First-principles data

Task: estimate the DFT-HSE06 result for a Si vacancy with added H near the interface of pseudomorphic Si0.75Ge0.25 on Si(001) (depth in Si = 3.4 Å, relative to interface 1) (remark: one site in one model; shallow levels aren't counted).
Answer: stable charge state at the VBM of Si$_{0.75}$Ge$_{0.25}$ 0.00 e and stable defect charge state at E$_{F}$ = E$_{C}$ of Si$_{0.75}$Ge$_{0.25}$ -1 e

Task: estimate the HSE06 on r2SCAN+rVV10 geometries result for a bilayer of GaSe-type GaInS2 (S-Ga-In-S from the bottom) on ZrS2 in AbC AccA stacking (sites lettered from the bottom, anions in capitals, strained to a common lattice) (remark: not checked against measurements).
Answer: theoretical band-gap energy 1.55 eV

Q: What does HISS give for interstitial H near the interface of SiO2 on relaxed Si0.5Ge0.5(001) (depth 0.3 Å in Si$_{0.5}$Ge$_{0.5}$ (interface 1), 2-fold Si coordination for q = +1, 1-fold for q = -1) (remark: one site in one model; a metastable level in HSE06; the same calculation in HSE06 missed its lab check)?
A: The thermodynamic charge transition level ε(+1/0) referenced to the Si$_{0.5}$Ge$_{0.5}$ valence band maximum is 0.95 eV and the thermodynamic charge transition level ε(0/-1) referenced to the Si$_{0.5}$Ge$_{0.5}$ valence band maximum is 0.62 eV.

Q: What does optB88-vdW//rev-vdW-DF2 give for HCHO* → HCO* + H* on Ru(0001) precovered with 1.3 dmbd nm⁻² (1.59 nm² cell, dmbd: 2,3-dimethylbutadiene) (remark: the same calculation in rev-vdW-DF2 missed its lab check on clean surfaces' barriers; the clean surface's cell may differ in width)?
A: The transition-state destabilisation relative to the clean surface, both energies referenced to the gas (positive = less stable) is -0.07 eV.

Q: What does r2SCAN on HSE06 geometries give for a scandium atom occupying a silicon lattice site complexed with an arsenic atom occupying a silicon lattice site ($\mathrm{Sc_{Si}}$–$\mathrm{As_{Si}}$) in 4H-SiC (4H polytype, charge +1, spin 1/2, on the hexagonal site of Si and the quasi-cubic site of Si, about Cs symmetry, nucleus: As with 4 C at 1.88 to 1.94 Å, part of the defect, 5.11 Å from the atom with the most spin) (remark: the isotropic part lacks core polarization; in a test radical the isotropic part was over 25% off the all-electron value)?
A: The isotropic part of the ⁷⁵As hyperfine interaction is 0.30 MHz and the axial hyperfine interaction parameter b for ⁷⁵As (where A∥ = a + 2b) is 0.19 MHz.

Q: What does DFT-HSE06 give for a boron monovacancy complexed with a carbon atom occupying a boron lattice site ($\mathrm{V_{B}}$–$\mathrm{C_{B}}$) in BN (F$\bar{4}$3m, #216) (charge -1, spin 1/2, about Cs symmetry, nucleus: N with 4 B at 1.56 to 1.59 Å, 2.43 Å from the atom with the most spin)?
A: The ¹⁴N isotropic hyperfine coupling constant is 7.77 MHz, the ¹⁴N dipolar HFCC A$_{dip}$ (A∥ = A$_{iso}$ + 2A_dip) is 2.46 MHz, the ¹⁴N nuclear quadrupole coupling constant is 0.09 MHz, the net spin within the atom's Voronoi cell is 0.038 electrons, the integrated s spin density inside the atomic PAW sphere is 0.003 electrons and the p-orbital spin population in the atom's PAW sphere is 0.029 electrons.

Q: What does r2SCAN+rVV10 give for the band of the Si-O stretch of O bonded to two Hf and Si (mixed with the symmetric N-C stretch of CH3 bonded to N; one mode per cell) at the reacting site after the step SiMe2(NMe2)2 → SiMe2(NMe2)* + NMe2* on adsorbate-free ($\bar{1}$11) face of monoclinic-phase HfO$_{2}$ (1.3 nm² supercell) (remark: the product may have lower forms)?
A: The avg. bond length (stretching bonds) is 1.629 angstrom, the bond-parallel Cartesian force constant k$_{∥}$ between the two bonded atoms is 25.1 eV/Å² and the relative contribution of the named vibration to the band is 37 %.

Q: What does DFT-HSE06 give for an O vacancy with added N near the interface of amorphous SiO2 on amorphous InGaZnO4 (model 2) (0.5 Å into the amorphous InGaZnO4 from interface 2) (remark: one site in one model; a metastable level; the glass itself may hold the carrier; includes a wider rearrangement of the stack; this method missed its lab check)?
A: The E(+4/+3) − E$_{V}$, with E$_{V}$ of amorphous InGaZnO$_{4}$ is 1.74 eV.